crystal, method, remark, log₁₀ K_bind (25 °C)
reaction [Ru(NH3)2(H2O)4]²⁺ + NH3 ⇌ [Ru(NH3)3(H2O)3]²⁺ + H2O in aqueous solution, ωB97M-V/SMD//B3LYP-D4 with 12 explicit outer waters plus a DLPNO-CCSD(T) correction found without them, the same calculation in ωB97M-V/SMD missed its lab check; the method's mean absolute error on like measurements is 2.3 log units, 6.6